{"compound": "tetragonal Ca₅GaGe₂", "space_group": "#140", "system": "neutral Ga vacancy (V_Ga), 32-atom cell, from the pure elements", "method": "PBEsol", "formation enthalpy [eV]": 1.10}
{"compound": "monoclinic Sc₂Zr₃C₄(110)", "space_group": "#12", "system": "12.5 Å film", "method": "vdW-DF2", "E_vac − E_F [eV]": 3.28}
{"compound": "Ca2Ag7Al3", "space_group": "P2/m", "system": "neutral Ca-on-Ag antisite (site 2 of 5), 24-atom cell, from the pure elements", "method": "LDA", "remark": "doubtful: it includes the strain energy of another functional's geometry", "formation enthalpy [eV]": -0.08}
{"compound": "orthorhombic Ba₂Cu₃O₅", "space_group": "#65", "method": "PBEsol", "remark": "without LO-TO splitting", "highest phonon wavenumber at q = 0 (without LO–TO splitting) [cm⁻¹]": 567}
{"compound": "orthorhombic LaBiAl₂O₆", "space_group": "#44", "system": "Ti substitutional on Bi (Ti_Bi), 1 in 4", "method": "r2SCAN+D3(BJ)-ATM", "substitution energy E_sub [eV]": -3.16}
{"compound": "Ni3PtAg5", "space_group": "Imm2", "method": "EAM (force field)", "bulk modulus K [GPa]": 125}
{"compound": "orthorhombic Nb₂IrPdSi₂(010)", "space_group": "#26", "system": "22.0 Å film", "method": "r2SCAN+D3(BJ)-ATM", "theoretical band gap [eV]": 0.00}
{"compound": "LiLa2FeO6", "space_group": "R-3", "system": "Cd substituting for Li, 1 in 4", "method": "r2SCAN", "remark": "not the ground state", "theoretical E_gap (HOMO-LUMO) [eV]": 0.000}
{"compound": "monoclinic Cd₃SeTe₂", "space_group": "#9", "system": "As substitutional on Se (As_Se), 1 in 6", "method": "r2SCAN", "theoretical max. energy gap near E_F [eV]": 0.970, "theoretical E_gap (HOMO-LUMO) [eV]": 0.000}
{"compound": "cubic Sc₂Pd", "space_group": "#227", "system": "Ag substitutional on Pd (Ag_Pd), 1 in 8", "method": "HSE06", "theoretical E_gap (HOMO-LUMO) [eV]": 0.000}
{"compound": "tetragonal Hf₂Cu₂SnSiAs₂", "space_group": "#115", "method": "PBEsol", "density of states within about 0.4 eV of the Fermi energy [states/eV per atom]": 0.202}
{"compound": "tetragonal PtPdAgAl", "space_group": "#99", "system": "Ge substitutional on Al (Ge_Al), 1 in 8", "method": "r2SCAN", "a [angstrom]": 2.901, "c [angstrom]": 7.217, "average nearest-neighbor distance at the 12-coordinate dopant site [angstrom]": 2.691, "change in average atomic volume [%]": 0.382}
{"compound": "orthorhombic Rb₂As₃", "space_group": "#69", "system": "neutral As vacancy (V_As) (site 2 of 2), 30-atom cell, As-rich", "method": "HSE06", "remark": "doubtful: it includes the strain energy of another functional's geometry", "formation enthalpy [eV]": 1.00}
{"compound": "rhombohedral In₄GaAs₃Sb₂", "space_group": "#160", "method": "MACE-MPA-0 (machine-learned potential)", "elastic tensor component C44 [GPa]": 16.93, "VRH Poisson's ratio": 0.317, "Vickers hardness (empirical model) [GPa]": 2.903, "polycrystalline longitudinal sound velocity [km/s]": 3.678, "transverse acoustic velocity v_T in polycrystalline form [km/s]": 1.904, "Debye temperature Θ_D from the average sound velocity [K]": 201.5}
{"compound": "tetragonal Rb₂MoBr₅I", "space_group": "#107", "system": "neutral Mo vacancy (V_Mo), 36-atom cell, from the pure elements", "method": "AM05", "remark": "doubtful: it includes the strain energy of another functional's geometry", "formation enthalpy [eV]": 2.29}
{"compound": "rhombohedral Ca₃MgPd₈", "space_group": "#160", "system": "Cd substitutional on Ca (Cd_Ca) (next to 3 Ca, 1 Mg and 12 Pd), 1 in 12", "method": "r2SCAN", "a [angstrom]": 5.366, "c [angstrom]": 26.32, "average nearest-neighbor distance at the 16-coordinate dopant site [angstrom]": 3.150, "change in average atomic volume [%]": -0.553}